Calculated properties

optB88-vdW run on La2Ti4Pd3Rh intermetallic (Amm2, no. 38) (remark: doubtful: it includes the strain energy of another functional's geometry) finished: energy of mixing from LaTi2Rh2 and LaTi2Pd2 in the I4/mmm structure = -11.80 meV/atom